Simulation summary

* monoclinic Sn2BiLiTe4 (C2/m): r2SCAN+rVV10 static dielectric constant 406.3